Simulation summary

Q: What does r²SCAN give for fcc H2Nb?
A: The spread of SC gap Δ(k) over the FS, r2SCAN is 25 %, the intrinsic coherence length ξ0 is 549 nm, the r2SCAN London penetration depth λL in the clean limit is 39 nm, the λ⟨ω²⟩ (r2SCAN) is 1096 meV² and the r2SCAN logarithmically averaged phonon energy ħω_log is 22.3 meV.